| Crystal | Symmetry | Method | m*$_{DOS}$ (electrons) [m₀] | CB effective density of states at 300 K [cm⁻³] | Separation between the lowest conduction band and the next one of the same spin [eV] | Spin splitting between the conduction band edges [eV] | Density of states effective mass of holes [m₀] | Effective DOS N$_{v}$ (T = 300 K) [cm⁻³] |
|---|---|---|---|---|---|---|---|---|
| orthorhombic F6 K1 Mo1 | Immm | r2SCAN+U | 14 | 1.3e+21 | 0.00 | 0.53 | 15 | 1.4e+21 |